We ran rev-vdW-DF2 on the reaction Mo((CH3)3CN)2(N(CH3)2)2* + H* → Mo((CH3)3CN)2(N(CH3)2)* + HN(CH3)2* on Si-terminated Mo5Si3(110) (remark: this method puts whole depositions too far uphill) and found that its reaction energy for separately adsorbed reactants and products is -0.62 eV.
We ran r²SCAN on r²SCAN+rVV10 geometries on an O atom (bonded to Mo, and to Ti of the surface) of intact adsorbed MoO2Cl2 on hydroxylated anatase TiO2(001), with 4.7 terminal OH per nm² (coverage 0.78 per nm²) (remark: the real surface's full reconstruction is left out) and found that its ground-state Bader charge of O is -0.94 e, its final-state partial charge on O from Bader analysis, including the charge of the core hole is -0.63 e and its Bader electron gain ΔN of the adsorbate in response to core ionization (overestimates the transferred charge) is 0.28.